Calculated properties

DFT-r2SCAN gives interfacial Co replacing Cu in the CSL-matched θ-CuAl<sub>2</sub>/TiN (001)/(001) interface with Al-terminated θ-CuAl<sub>2</sub> (most energetically favourable site, 1 impurity atom per 0.72 nm², cell matching 1:4, misorientation 0°, strain on TiN 0.3%/0.3%) (remark: an idealized interface, with no sites tried inside the TiN) a shortest Co-Al distance from the solute of 2.37 Å, a shortest Co-Cu distance from the solute of 2.54 Å, a shortest Co-Ti distance from the solute of 3.26 Å, a Bader charge of the Co solute of -3.80 e, a Hirshfeld magnetic moment of the Co solute of 0.00 μB and a Voronoi volume of the Co solute of 12.1 Å³.